Calculations on CaMg3Sr2 (P4/mmm) with r²SCAN yield a second-order elastic constant C11 of 28.6 GPa, a second-order elastic constant C12 of 19.7 GPa, a second-order elastic constant C13 of 18.5 GPa, a second-order elastic constant C33 of 30.3 GPa, a second-order elastic constant C44 of 22.3 GPa and a second-order elastic constant C66 of 23.1 GPa. Calculations on GaGe3Ti2 (Amm2) with r²SCAN yield a second-order elastic constant C11 of 250 GPa, a second-order elastic constant C12 of 97.1 GPa, a second-order elastic constant C13 of 58.0 GPa, a second-order elastic constant C22 of 229 GPa, a second-order elastic constant C23 of 57.2 GPa and a second-order elastic constant C33 of 186 GPa.